DFT results

Compound; System; Method; Remark; Lowest diagonal component of the elastic dipole tensor in its principal axes, for charge state -1 and a Fermi level at the valence band edge (positive if it swells the crystal) [eV]; Intermediate principal value of the elastic dipole tensor (positive = expansive) for charge state -1, Fermi level at the VBM [eV]; Largest principal value of the elastic dipole tensor in charge state -1 with the Fermi level at the VBM (positive for lattice expansion) [eV]
monoclinic hafnium oxide; complex of Nb on the Hf site and an O self-interstitial, most favourable atomic arrangement for each defect charge; HSE06; not checked against measurements; -7.6; -3.1; 3.5